DFT results

clean W(110) surface, Hf atom (in Cl3Hf; bonded to 3 Cl, and to 4 W of the surface) of the adsorbed product of the step HfCl4 → HfCl3* + Cl*, coverage 0.88 per nm² | r²SCAN ΔSCF on r²SCAN+rVV10 geometries (remark: its lab check passed, but had no case like this; its calibration, in a metal, may not carry over; the product may have lower forms; less sure for a transition metal in a compound) | Hf 4f7/2 core-level binding energy relative to EF (calibrated against one experimental peak) 15.38 eV
bcc Mo(110) / Pd3Si-terminated Fe2P-type Pd2Si(0001) junction, listed from the bottom up, matched at 21:4 surface cells, strained by up to 1.6%, each crystal's close-packed rows turned from the last one's by 14° | GGA-PBEsol (remark: the same calculation in r2SCAN missed its lab check; an idealized interface) | work of adhesion between the lower Mo and the upper Pd2Si 3.78 J/m²